| compound | symmetry | functional | Nb-4d N(E_F) per eV per Nb atom | Pd-4d N(E_F) per eV per Pd atom | Au-5d N(E_F) per eV per Au atom |
|---|---|---|---|---|---|
| AuPd₆Nb | P4/mmm, No. 123 | r²SCAN | 0.54 | 0.41 | 0.24 |